Computed values

r2SCAN meta-GGA run on rhombohedral Ra2ZnTeO6 (R-3m) finished: shear modulus μ = 55 GPa, Young's modulus = 142 GPa
r2SCAN meta-GGA run on trigonal NaSc2Ti4Nb4N11 (P-3m1) finished: ρ = 5.96 g/cm3, E_hull (compound itself excluded from the hull) = 52 meV per atom, energy of cohesion = 6.48 eV/atom, DOS at EF = 0.17 per eV per atom
r2SCAN meta-GGA run on orthorhombic Y2Bi2O7 (yttrium bismuth oxide) (C2221) finished: ρ = 7.45 g/cm3, E_hull (compound itself excluded from the hull) = 3 meV per atom, energy of cohesion = 5.34 eV/atom
r2SCAN meta-GGA run on ScIn(BO3)2 (R-3), (10-14) surface finished: ionization potential = 7.1 eV